Crystal, Case, Theory, Mean density of states in a window of roughly ±0.2 eV centred on EF [states/eV per atom]
LaIr4Ge6, "film, in (001) orientation,, about 9 Å thick (on the ordered crystal's own axes)", rev-vdW-DF2, 0.421